Computed values

We ran PBE on an ultrathin sheet of CdCl$_4$Fe [C2/m] (2 layers) and found that its density of states within about 0.2 eV of the Fermi level is 0.638 states/eV per atom, its spin polarisation near the Fermi level is -100 % and its largest spin moment on one atom is 3.418 μB.
When CrMo$_3$N$_4$ [P-6m2] is calculated with PBEsol, the density of states within about 0.2 eV of the Fermi level is 0.513 states/eV per atom, the shear modulus (Hill average) is 226.6 GPa, the Young's modulus (Hill average) is 566.7 GPa, the elastic constant C11 is 637.7 GPa, the elastic constant C12 is 221.7 GPa and the elastic constant C13 is 219.5 GPa.